Compound	Symmetry	Case	Method	Remark	Result
dried a-SiO$_2$ with strained, exposed Si atoms and 1.4 free OH groups per nm²	-	C atom (bonded to 3 H and Si; C-Si 1.85 Å) of intact adsorbed SiMe3(NHSiMe3), 0.69 nm⁻² coverage	PBEsol ΔSCF on r²SCAN+rVV10 geometries	its lab check passed, but had no case like this; one small patch, and a learned potential made the glass; the surface is metastable, as it has a lower form	C 1s XPS binding energy referred to the vacuum level of the surface before adsorption and calibrated to a single measured peak 289.88 eV
bare GaAs (110) substrate	-	C atom (bonded to 3 H and O) of intact adsorbed MeOH, 0.74 nm⁻² coverage	PBEsol ΔSCF on r²SCAN+rVV10 geometries	not checked against measurements; less sure, as electrons probably drifted into a level that the hole pulls down	C 1s XPS chemical shift from C bound to 3 H and one O in gaseous methanol -0.67 eV
zirconium	P6$_3$/mmc	Ru diffusion by exchange with a vacancy, on the Zr sublattice, in a pair with one Zr vacancy	r2SCAN	this method missed its lab check on differences between solutes	intrinsic diffusion activation energy (equilibrium vacancies) 2.94 eV; diffusion activation energy at constant vacancy concentration 0.65 eV
H2O adsorbed on Rh(111)	-	-	r²SCAN+rVV10//rev-vdW-DF2	the same calculation in rev-vdW-DF2 missed its lab check on binding energies; the slab's lower magnetic state isn't used	adsorption Gibbs free energy ΔG$_{ads}$(T, p) at T = 200 °C and p = 10 Pa, harmonic approximation 0.40 eV; adsorption Gibbs free energy ΔG$_{ads}$(T, p) at T = 300 °C and p = 10 Pa, harmonic approximation 0.61 eV; adsorption Gibbs free energy ΔG$_{ads}$(T, p) at T = 400 °C and p = 10 Pa, harmonic approximation 0.81 eV
silyl-transfer reaction MoCl$_5$ + SiHCl$_3$ → Mo(SiCl$_3$)Cl$_4$ + HCl in the gas phase	-	-	ωB97X-D3(BJ)	-	bond length r(Mo–Cl) (reactant 1, reacting bond) 2.28 Å; first-reactant Mayer bond order for the Mo–Cl bond that undergoes reaction 1.13; Hirshfeld partial charge on the Mo atom of the first reactant 0.65 e; r(H-Si) for the reacting bond of reactant 2 1.47 Å; H-Si Mayer BO (reacting bond, reactant 2) 0.94
InGaZnO$_4$ (amorphous, bare surface)	-	Si atom (in SiH3; bonded to 3 H, and to O of the surface; one of 2 alike) of reacted Si2H6 (split into H3OSi (with O from the slab, with no bond to the surface) and SiH3 (on O)), 0.86 nm⁻² coverage	r²SCAN+rVV10	one small patch, and a learned potential made the glass; other products may be lower	smallest bonded Si–H distance 1.48 Å; largest bond length d(Si–H) 1.49 Å; length of the Si-O bond to the substrate 1.64 Å; height z (z = 0 at the top heavy atom of the adsorbate-free surface) 1.7 Å
bare Mo(110)	-	reaction Ru(tmm)(CO)3 → C7H5O3Ru* + H* (by C-H scission; Ru(tmm)(CO)3 = tricarbonyl(trimethylenemethane)ruthenium), 1.12 nm² cell, gas at 10 Pa	transition-state theory on r²SCAN+rVV10	this method missed its lab check on sticking probabilities; the adsorbed molecule has a nearly broken bond; with estimated vibrations	E$_a$(from adsorbed state, 250 °C) in the Arrhenius rate law 0.44 eV; log10 A (s⁻¹), reaction from the adsorbed state, 250 °C 13.3; log10 k$_{fwd}$ (k$_{fwd}$ in s⁻¹, adsorbed reactant) at 250 °C 9.1
an isolated pair of neutral I and Hg atoms	-	lowest electronic state found, relative to the separate atoms	scalar-relativistic ωB97M-V	not checked against measurements	energy relative to the separated atoms at R = 1.5 Å 42.40 eV; energy relative to the separated atoms at R = 1.6 Å 27.98 eV; energy relative to the separated atoms at R = 1.8 Å 11.83 eV; energy relative to the separated atoms at R = 2 Å 4.474 eV; energy relative to the separated atoms at R = 2.2 Å 1.199 eV; energy relative to the separated atoms at R = 2.4 Å -0.147 eV
clean Cu(111)	-	reaction Ru(EtCp)2 → Ru(EtCp)* + EtCp* (Ru(EtCp)2 = bis(ethylcyclopentadienyl)ruthenium) at a full inhibitor layer of aniline (bound by aniline → C6H6N* + ½ H2; 5.4 per nm²), less one molecule per cell,, A = 1.48 nm², P = 10 Pa	transition-state theory on r²SCAN+rVV10	not checked against measurements; a surface atom is drawn up, over an unknown barrier; from a constrained structure, not a true saddle; the final products' energy is unknown; the top may be a constrained point on the way into the layer; with estimated vibrations	log10 of net reaction events per site per second at 150 °C, disregarding competing reactions -55.6; log10 of net reaction events per site per second at 250 °C, disregarding competing reactions -45.1; log10 of net reaction events per site per second at 350 °C, disregarding competing reactions -37.9
polar orthorhombic (Pca21) Hf0.5Zr0.5O2 with Si on 3.12% of the cation sites and uncompensated vacancies on 1.56% of the O sites	-	stress-free, one quasi-random Zr16Hf15SiO63 cell	r²SCAN+rVV10	not checked against measurements	a 5.257 Å; b-axis lattice parameter 5.029 Å; c-axis lattice constant 5.070 Å
BF$_3$ on the monoclinic HfO$_2$($\bar{1}$11) facet, hydroxylated with 2.3 terminal and 2.3 bridging OH per nm² and carrying 2.3 H$_2$O per nm²	-	undissociated, 0.76 molecules/nm²	RPBE-D3//r²SCAN+rVV10	not checked against measurements; a bond of the surface opens	E$_{ad}$ (negative values indicate attraction to the surface) -1.38 eV
a free-standing (101) film of 2 cation layers cut from rutile (P42/mnm) GeO2	-	bare	r²SCAN+rVV10	not checked against measurements; the film left that phase as it relaxed, and what it became depends on the search	separation of cation layers 1 and 2 (layer 1 outermost, mean of the two faces) 2.147 Å